{"formula": "Cu2SO4", "sg": "Fddd", "case": "S_{Cu}^0 center, 28-atom supercell, referenced to the pure elements", "xc": "rVV10", "defect formation energy [eV]": 0.95}
{"formula": "LiAg2", "sg": "P-3m1", "xc": "PBE+D3", "energy of formation [eV/atom]": -0.11}
{"formula": "HfSe2", "sg": "P63/mmc", "case": "free-standing 2D crystal, 1-layer", "xc": "PBE+D3(BJ)", "electron affinity [eV]": 5.46}
{"formula": "LiZnP", "case": "(110)-cut slab, ≈8-Å-thick layer", "xc": "PBEsol", "calculated band gap [eV]": 1.28}